Calculated properties

- Ta7Co (Pm-3), +0.75% biaxial strain in the (001) plane: DFT-PBEsol calculated energy gap 0.0 eV
- CdSn2HgSe4 (P2/m, No. 10): DFT-PBEsol mean distance d_avg of the 6 nearest atoms from the Cd site 2.837 angstrom
- VRu3O8 (C2/m, No. 12), under 5 GPa pressure: GFN1-xTB (tight binding) mean atomic volume 10 Å^3/atom
- CdPbP2 (P-4m2, No. 115): SevenNet-l3i5 (machine-learned potential) (remark: without LO-TO splitting) highest optical phonon frequency at Γ 270 cm-1
- AgCuS6 (C2/m, No. 12): PET-OMAD-S (machine-learned potential) (remark: doubtful: it includes the strain energy of another functional's geometry) ΔEf 0.0 eV/atom
- TaRe2Ga (P4/mmm, No. 123): WC calculated energy gap 0.0 eV
- Pb4MgS2Se3 (R-3m): DFT-r2SCAN K0 57 GPa
- Ba4ZrTaRu2O12 (R-3m), +0.5% biaxial strain in the (0001) plane: DFT-r2SCAN D(E) averaged from about 0.4 eV below to about 0.4 eV above EF 0.224 states/eV per atom, spin polarization near the Fermi level -99.18 %, largest atomic spin magnetic moment 0.952 μB, E_strain 0.529 meV per atom, average in-plane stress (σxx + σyy)/2 (tensile > 0) 1.159 GPa